DFT results

## Hf3SnCGe3 (P3m1), in the SnPb3CGe3 lattice
HISS+SOC results
mean density of states in a window of roughly ±0.2 eV centred on E_F: 0.123 states/eV per atom

## Ag2CuIn intermetallic (I4/mmm)
DFT-PBEsol results
mean density of states in a window of roughly ±0.2 eV centred on E_F: 0.299 states/eV per atom
elastic stiffness constant C11: 119.1 GPa
elastic stiffness constant C12: 120.4 GPa
elastic stiffness constant C13: 101.7 GPa
elastic stiffness constant C33: 130.7 GPa
elastic stiffness constant C44: 45.38 GPa

## Mg3Au2Cu intermetallic (Cmmm)
DFT-PBEsol results
mean density of states in a window of roughly ±0.2 eV centred on E_F: 0.271 states/eV per atom

## Ca2SbI (R-3m), in the Pb2SbI lattice
DFT-PBEsol results
calculated E_g^dir: 1.476 eV

## GaAl4N5 (I4/m)
PET-OMat-S+D3(BJ) (machine-learned potential) results
volume: 8.5 Å³ per atom

## stannite Cu2CdSiTe4 (I-42m), +1% biaxial strain in the (001) plane
DFT-PBEsol results
strain energy: 1.072 meV/atom
direction-averaged in-plane stress σ_ip (positive for tension): 0.625 GPa

## Pb2SnI6 (C2/m)
DFT-HSE06 results
calculated E_g^dir: 2.641 eV

## Cs2NiO2 (I4/mmm)
DFT-PBEsol results
highest spin magnetic moment among all atomic sites: 1.200 Bohr magnetons

## W2Mo3 intermetallic (R-3m)
DFT-HSE06 results
volume: 15.6 Å³ per atom

## BaMgCu2Al2 (P-3m1)
DFT-PBEsol results
mean density of states in a window of roughly ±0.2 eV centred on E_F: 0.506 states/eV per atom
G_H: 30.70 GPa
Young's modulus (Voigt–Reuss–Hill average): 77.74 GPa
elastic stiffness constant C11: 116.7 GPa
elastic stiffness constant C12: 43.32 GPa
elastic stiffness constant C13: 22.51 GPa

## Rh2Cu3 intermetallic (R-3m)
LAK results
volume: 14.4 Å³ per atom

## Cd3MgS2TeSe (Cm)
DFT (LDA) results
volume: 26.9 Å³ per atom

## Mg4NiCu (I422)
DFT-PBEsol results
lowest ω_opt(Γ) (< 0 if imaginary): 108.5 cm-1

## Mo4S3SeTe4 (P3m1), +1.6% isotropic strain within the (0001) plane
r²SCAN+rVV10 results
lowest ω_opt(Γ) (< 0 if imaginary): 15.55 cm-1

## LiMgPtSn intermetallic (F-43m)
DFT-PBEsol results
bulk resistivity at room temperature: 8.9 micro-ohm cm

## Ti2VMoN2 (Imm2), -3% uniaxial strain along [001], other dimensions held
MACE-MPA-0 (machine-learned potential) results
remark: without LO-TO splitting
highest-frequency Γ mode without LO–TO splitting: 608 cm-1

## VMo3 intermetallic (Fm-3m)
DFT-PBEsol results
volume: 14.7 Å³ per atom

## HfS2 (R-3m), at 1 GPa
HSE06+D3 results
relative change in volume ΔV/V_0: -3.942 %

## calcium titanate-type magnesium aluminate, +0.75% [100] uniaxial strain
DFT-r2SCAN results
strain energy: 0.724 meV/atom
uniaxial stress (tension positive): 3.604 GPa

## Cu2WBr6 (copper tungsten bromide) (R-3)
DFT (LDA) results
remark: doubtful: a missing or small moment may come from starting with too little spin, or none
net spin moment: 0.00 Bohr magnetons per atom

## Ta2Cu2In intermetallic (I4/mmm)
PET-OMAD-S (machine-learned potential) results
ΔH_f: 0.11 eV atom⁻¹

## CaCoMnGe2 (calcium cobalt manganese germanide) (I-4m2), +0.5% isotropic strain within the (001) plane
DFT-r2SCAN results
net spin moment: 0.97 Bohr magnetons per atom

## InAl3P4 (Pmm2)
PET-OMAD-S+D3(BJ) (machine-learned potential) results
lattice thermal conductivity (κ_xx + κ_yy + κ_zz)/3 at 300 K: 23.41 W m-1 K-1
directionally averaged lattice thermal conductivity at 300 K without isotope scattering: 23.45 W m-1 K-1

## PbGe3Se2Te2 (Cm)
DFT-HSE06 results
average electron effective mass: 0.21 m₀

## Ba2Zn2SiPb (P-6m2)
DFT-HSE06 results
mean density of states in a window of roughly ±0.2 eV centred on E_F: 0.237 states/eV per atom

## Fe2NiPd intermetallic (Cmmm)
MS0 results
volume: 12.3 Å³ per atom

## AgInCl4 (silver indium chloride) (I-4)
DFT (LDA) results
lowest ω_opt(Γ) (< 0 if imaginary): 34.35 cm-1

## Mo2Mn3Si (molybdenum manganese silicide) (R-3m)
DFT-PBEsol results
mean density of states in a window of roughly ±0.2 eV centred on E_F: 1.170 states/eV per atom
spin polarisation near the Fermi level: 27.61 %
G_H: 122.6 GPa
Young's modulus (Voigt–Reuss–Hill average): 318.5 GPa
elastic stiffness constant C11: 419.2 GPa
elastic stiffness constant C12: 216.9 GPa

## Cs2KInBr4 (cesium potassium indium bromide) (P2/m)
DFT-HSE06 results
calculated E_g^dir: 3.972 eV

## Zn4BeS2Se3 (R3m)
SG4 results
average electron effective mass: 0.15 m₀

## Ca4N2Se (Cmcm)
DFT-PBEsol results
bulk modulus B_0: 68 GPa

## Au6Rb2Se3S (Cm)
DFT-HSE06 results
calculated E_g: 1.95 eV